Q: What does r²SCAN give for triclinic ordered Ba0.5Sr0.5Si2O2N2 (space group P1) (remark: signs depend on the cell's orientation)?
A: The piezoelectric charge coefficient d21 is -1.0 pC/N, the piezoelectric charge coefficient d22 is 1.9 pC/N, the piezoelectric charge coefficient d23 is 0.8 pC/N, the piezoelectric charge coefficient d24 is 1.7 pC/N, the piezoelectric charge coefficient d25 is 1.1 pC/N and the piezoelectric charge coefficient d26 is -6.2 pC/N.

Q: What does r²SCAN give for orthorhombic N4 Sr3 W1 (space group Pmn2_1) (remark: signs depend on the cell's orientation)?
A: The piezoelectric charge coefficient d15 is 6.4 pC/N, the piezoelectric charge coefficient d24 is 6.2 pC/N, the piezoelectric charge coefficient d31 is 18.2 pC/N, the piezoelectric charge coefficient d32 is 14.5 pC/N and the piezoelectric charge coefficient d33 is -42.7 pC/N.